{"formula": "IrWO5", "sg": "Amm2", "xc": "DFT-r2SCAN", "remark": "doubtful: it includes the strain energy of another functional's geometry", "formation enthalpy [eV per atom]": -1.50}
{"formula": "orthorhombic Ni4Pt2FeMn", "sg": "Pmmm", "xc": "DFT (LDA)", "formation enthalpy [eV per atom]": -0.12}
{"formula": "trigonal Ti2SiCN2", "sg": "P3m1", "xc": "DFT-PBEsol", "formation enthalpy [eV per atom]": -1.10}
{"formula": "rhombohedral Co4MgO8", "sg": "R3m", "xc": "DFT-PBEsol", "formation enthalpy [eV per atom]": -1.26}